With r2SCAN+rVV10, we obtain for the band of the wag of SiH2 bonded to C and Ge (mixed with the rock of CH3 bonded to Si; one mode per cell) at the reacting site after the step SiH3CH3(g) → SiH2CH3* + H* (at neighbouring atoms of two dimers in one row (bare Si and bare Ge)) on clean Si(001)-2×1 (2.4 nm² cell) (remark: not checked against measurements; this method's intensities are noisy on Si and Ge, and weak ones by twofold or more; the product may have lower forms) an out-of-plane IR intensity per cell of 2.8 km/mol.

With DFT (PBEsol), we obtain for the band of the wag of NH2 bonded to Hf and Si (the higher in wavenumber of 2 such; one mode per cell) at the reacting site after the step N-H* + Hf(OMe)4 → N-Hf(OMe)3* + MeOH on β-Si3N4(0001) surface terminated with 6.0 NH2 and 6.0 NH per nm² (cell area 1.5 nm²) (remark: not checked against measurements; the product may have lower forms) an out-of-plane IR intensity per cell of 60 km/mol.

With DFT (PBEsol), we obtain for the band of the Si-O stretch of OH bonded to Si (mixed with the motion of the slab's own bonds; the 3rd highest in wavenumber of 3 such; 2 modes per cell) at the reacting site after the step O-SiHCl2* + H2O → O-SiHCl(OH)* + HCl (earlier: SiHCl3 binds at O-H and loses Cl as HCl) on SiO2 (amorphous, surface OH: 4.1 nm⁻²) (cell area 1.5 nm²) (remark: not checked against measurements; one small patch, and a learned potential made the glass; the product may have lower forms) an out-of-plane IR intensity per cell of 48 km/mol.

Calculations on the band of the bend of OH bonded to two Hf (the 5th highest in wavenumber of 5 such; one mode per cell) at the reacting site after the step O-H* + HfI4 → O-HfI3* + HI on hydroxylated monoclinic HfO2(-111), with 2.3 terminal OH and 2.3 bridging OH per nm² (1.3 nm² cell) with DFT (PBEsol) (remark: not checked against measurements; the product may have lower forms) yield an out-of-plane IR intensity per cell of 5.8 km/mol.

With DFT (PBEsol), we obtain for the band of the rock of CH3 bonded to Si (the highest in wavenumber of 3 such; 3 modes per cell) at the reacting site after the step N-H* + SiMe3(NMe2) → N-SiMe3* + HNMe2 on (10-10) surface of AlN with one NH2 group bonded to each outermost aluminum and one hydrogen atom to each outermost nitrogen (cell area 0.9 nm²) (remark: not checked against measurements; the product may have lower forms; rough, from few k-points) an in-plane IR intensity per cell (x + y) of 360 km/mol.

Calculations on the band of the skeletal bend at N bonded to two C and Ge (mixed with the Ge-N stretch of N bonded to two C and Ge; skeletal bend at Ge bonded to three Ge and N; one mode per cell) at the reacting site after the step Ge-H* + SiMe3(NMe2) → Ge-NMe2* + SiHMe3 on hydrogen-terminated germanium (100)-(2×1) with one hydrogen atom at each end of every dimer (cell area 1.3 nm²) with r2SCAN+rVV10 (remark: not checked against measurements; this method's intensities are noisy on Si and Ge, and weak ones by twofold or more; the product may have lower forms) yield an out-of-plane IR intensity per cell of 2.8 km/mol.

Calculations on the band of the bend of OH bonded to three Al (the lower in wavenumber of 2 such; 5 modes per cell) on hydroxylated α-Al2O3(1-102), with 4.1 terminal OH and 4.1 bridging OH per nm² (1.2 nm² cell) with DFT (PBEsol) (remark: not checked against measurements; rough, from few k-points) yield an in-plane IR intensity per cell (x + y) of 420 km/mol.

With DFT (PBEsol), we obtain for the band of the skeletal bend at B bonded to two F and Ru (the higher in wavenumber of 2 such; one mode per cell) at the reacting site before the step F* + BF2* → BF3 (earlier: BF3 dissociates at its bond to F) on bare Ru(0001) (1.0 nm² cell) (remark: not checked against measurements) an out-of-plane IR intensity per cell of 10 km/mol.